Calculated properties

Calculations on Tl₅Tb₃ (space group No. 63) with r2SCAN yield a Tb 5d orbital occupancy per atom of 2.1, a DOS-weighted average of E − EF over occupied Tb 5d states of -2.05 eV, a Tl 6s orbital occupancy per atom of 1.3, a DOS-weighted average of E − EF over occupied Tl 6s states of -6.70 eV, a Tl 6p orbital occupancy per atom of 2.0 and a DOS-weighted average of E − EF over occupied Tl 6p states of -2.50 eV. With r2SCAN, we obtain for AgTaP₂O₈ (space group No. 12) an O 2p orbital occupancy per atom of 5.0 and an oxygen 2p band centre (filled states only, valence band top at zero) of -4.25 eV. Calculations on SnFeCaF₆ (space group No. 102) with r²SCAN+U yield a F 2p orbital occupancy per atom of 5.7 and a fluorine 2p band centre (filled states only, valence band top at zero) of -4.92 eV. With r2SCAN, we obtain for Ru₂LuBa₃O₉ (space group No. 194) a Ru 4d orbital occupancy per atom of 5.7, a ruthenium 4d band centre (filled states only, valence band top at zero) of -4.39 eV, an O 2p orbital occupancy per atom of 5.0 and an oxygen 2p band centre (filled states only, valence band top at zero) of -3.45 eV. Calculations on paralstonite BaCaC₂O₆ with r2SCAN yield a Ba 5p orbital occupancy per atom of 6.0, a barium 5p band centre (filled states only, valence band top at zero) of -10.45 eV, a C 2p orbital occupancy per atom of 1.4, a carbon 2p band centre (filled states only, valence band top at zero) of -5.94 eV, an O 2p orbital occupancy per atom of 4.9 and an oxygen 2p band centre (filled states only, valence band top at zero) of -3.08 eV. Calculations on Zn₄AgBa₂Si₃ (space group No. 115) with r2SCAN yield a Ba 5p orbital occupancy per atom of 6.0, a DOS-weighted average of E − EF over occupied Ba 5p states of -13.54 eV, an Ag 4d orbital occupancy per atom of 9.9, a DOS-weighted average of E − EF over occupied Ag 4d states of -5.36 eV, a Zn 3d orbital occupancy per atom of 10 and a DOS-weighted average of E − EF over occupied Zn 3d states of -7.63 eV. With r²SCAN+U, we obtain for NiLi₂Na₂F₆ (space group No. 162) a Ni 3d orbital occupancy per atom of 8.1, a nickel 3d band centre (filled states only, valence band top at zero) of -1.34 eV, a F 2p orbital occupancy per atom of 5.8 and a fluorine 2p band centre (filled states only, valence band top at zero) of -2.45 eV. With r2SCAN, we obtain for TiHf₃N (space group No. 12) a Hf 5d orbital occupancy per atom of 2.9, a DOS-weighted average of E − EF over occupied Hf 5d states of -1.60 eV, a Ti 3d orbital occupancy per atom of 2.7, a DOS-weighted average of E − EF over occupied Ti 3d states of -1.52 eV, a N 2p orbital occupancy per atom of 4.1 and a DOS-weighted average of E − EF over occupied N 2p states of -5.28 eV. With r2SCAN, we obtain for WMnFe (space group Imma) a W 5d orbital occupancy per atom of 5.1, a DOS-weighted average of E − EF over occupied W 5d states of -2.69 eV, a Mn 3d orbital occupancy per atom of 5.8, a DOS-weighted average of E − EF over occupied Mn 3d states of -2.59 eV, a Fe 3d orbital occupancy per atom of 6.8 and a DOS-weighted average of E − EF over occupied Fe 3d states of -2.75 eV. Calculations on V₂CrAlO₆ (space group No. 146) with r²SCAN+U yield an O 2p orbital occupancy per atom of 5.1 and an oxygen 2p band centre (filled states only, valence band top at zero) of -4.67 eV. With r2SCAN, we obtain for NbTaSi (space group No. 69) a Ta 5d orbital occupancy per atom of 4.1, a DOS-weighted average of E − EF over occupied Ta 5d states of -2.47 eV, a Nb 4d orbital occupancy per atom of 4.3, a DOS-weighted average of E − EF over occupied Nb 4d states of -2.45 eV, a Si 3p orbital occupancy per atom of 2.8 and a DOS-weighted average of E − EF over occupied Si 3p states of -4.25 eV. Calculations on Mn₅MoNb₄ (space group No. 123) with r2SCAN yield a Nb 4d orbital occupancy per atom of 4.3, a DOS-weighted average of E − EF over occupied Nb 4d states of -2.68 eV, a Mo 4d orbital occupancy per atom of 5.3, a DOS-weighted average of E − EF over occupied Mo 4d states of -2.63 eV, a Mn 3d orbital occupancy per atom of 5.8 and a DOS-weighted average of E − EF over occupied Mn 3d states of -2.13 eV. Calculations on Al₃RhTi₂ (space group No. 194) with r2SCAN yield a Ti 3d orbital occupancy per atom of 2.8, a DOS-weighted average of E − EF over occupied Ti 3d states of -1.41 eV, a Rh 4d orbital occupancy per atom of 8.5, a DOS-weighted average of E − EF over occupied Rh 4d states of -2.98 eV, an Al 3p orbital occupancy per atom of 2.4 and a DOS-weighted average of E − EF over occupied Al 3p states of -3.39 eV. Calculations on Ti2FePt2CuAl2 (space group P-4m2) with r2SCAN yield a Cu 3d orbital occupancy per atom of 9.7, a DOS-weighted average of E − EF over occupied Cu 3d states of -3.52 eV, an Al 3p orbital occupancy per atom of 2.7 and a DOS-weighted average of E − EF over occupied Al 3p states of -3.85 eV. Calculations on SnAu₃Ba₃ (space group No. 12) with r2SCAN yield a Ba 5p orbital occupancy per atom of 6.0, a DOS-weighted average of E − EF over occupied Ba 5p states of -14.22 eV, an Au 5d orbital occupancy per atom of 9.8, a DOS-weighted average of E − EF over occupied Au 5d states of -4.55 eV, a Sn 5s orbital occupancy per atom of 1.7 and a DOS-weighted average of E − EF over occupied Sn 5s states of -7.06 eV. With r²SCAN+rVV10, we obtain for Ta₄AlTe₆Se₂ (space group No. 44) an Al 3p orbital occupancy per atom of 1.9, a Ta 5d orbital occupancy per atom of 4.0, a tantalum 5d band centre (filled states only, valence band top at zero) of -2.50 eV, a Te 5s orbital occupancy per atom of 1.7, a tellurium 5s band centre (filled states only, valence band top at zero) of -11.60 eV and a Te 5p orbital occupancy per atom of 4.3. Calculations on SnAg₂SrSe₃S (space group No. 1) with r²SCAN+rVV10 yield an Ag 4d orbital occupancy per atom of 9.8, a silver 4d band centre (filled states only, valence band top at zero) of -4.52 eV, a Sn 5s orbital occupancy per atom of 1.2, a tin 5s band centre (filled states only, valence band top at zero) of -9.59 eV, a Sn 5p orbital occupancy per atom of 2.1 and a Se 4p orbital occupancy per atom of 4.8. Calculations on Zn₂NaRb₃F₈ (space group No. 164) with r2SCAN yield a Rb 4p orbital occupancy per atom of 6.0, a rubidium 4p band centre (filled states only, valence band top at zero) of -7.42 eV, a Zn 3d orbital occupancy per atom of 9.9, a zinc 3d band centre (filled states only, valence band top at zero) of -2.63 eV, a F 2p orbital occupancy per atom of 5.8 and a fluorine 2p band centre (filled states only, valence band top at zero) of -1.47 eV. Calculations on RuMg₂Ge₂ (space group No. 12) with r2SCAN yield a Ru 4d orbital occupancy per atom of 7.7, a DOS-weighted average of E − EF over occupied Ru 4d states of -2.40 eV, a Ge 4s orbital occupancy per atom of 1.5, a DOS-weighted average of E − EF over occupied Ge 4s states of -8.98 eV, a Ge 4p orbital occupancy per atom of 3.4 and a DOS-weighted average of E − EF over occupied Ge 4p states of -3.40 eV. Calculations on Al₂Zn₁₅Y₂ (space group No. 166) with r2SCAN yield an Y 4d orbital occupancy per atom of 3.0, a DOS-weighted average of E − EF over occupied Y 4d states of -2.37 eV, a Zn 3d orbital occupancy per atom of 10, a DOS-weighted average of E − EF over occupied Zn 3d states of -8.06 eV, an Al 3p orbital occupancy per atom of 3.3 and a DOS-weighted average of E − EF over occupied Al 3p states of -4.11 eV. Calculations on Ga₁₀Os₃Er₂ (space group No. 127) with r2SCAN yield an Er 5d orbital occupancy per atom of 2.3, a DOS-weighted average of E − EF over occupied Er 5d states of -3.00 eV, an Os 5d orbital occupancy per atom of 7.1, a DOS-weighted average of E − EF over occupied Os 5d states of -2.50 eV, a Ga 4s orbital occupancy per atom of 1.0 and a DOS-weighted average of E − EF over occupied Ga 4s states of -7.15 eV. With r2SCAN, we obtain for NiZr₂Sb₂ (space group No. 194) a Zr 4d orbital occupancy per atom of 3.2, a DOS-weighted average of E − EF over occupied Zr 4d states of -2.75 eV, a Ni 3d orbital occupancy per atom of 9.0, a DOS-weighted average of E − EF over occupied Ni 3d states of -2.23 eV, a Sb 5s orbital occupancy per atom of 1.5 and a DOS-weighted average of E − EF over occupied Sb 5s states of -10.69 eV. With r2SCAN, we obtain for Zn₄Pt₂La₃ (space group No. 12) a La 5d orbital occupancy per atom of 2.5, a DOS-weighted average of E − EF over occupied La 5d states of -2.39 eV, a La 4f orbital occupancy per atom of 0.2, a DOS-weighted average of E − EF over occupied La 4f states of -1.80 eV, a Pt 5d orbital occupancy per atom of 9.1 and a DOS-weighted average of E − EF over occupied Pt 5d states of -3.32 eV. With r2SCAN, we obtain for Ta2Rh5Ge (space group Pbam) a Ta 5d orbital occupancy per atom of 3.7, a DOS-weighted average of E − EF over occupied Ta 5d states of -4.23 eV, a Rh 4d orbital occupancy per atom of 8.3, a DOS-weighted average of E − EF over occupied Rh 4d states of -3.75 eV, a Ge 4s orbital occupancy per atom of 1.3 and a DOS-weighted average of E − EF over occupied Ge 4s states of -10.62 eV.